| Compound | Space group | System | Theory | G₀W₀/r²SCAN gap difference Eg(direct) − Eg(fundamental) [eV] |
|---|---|---|---|---|
| cubic Pt₂Sc₂O₇ | #227 | start: r²SCAN | G0W0@r2SCAN | 0.47 |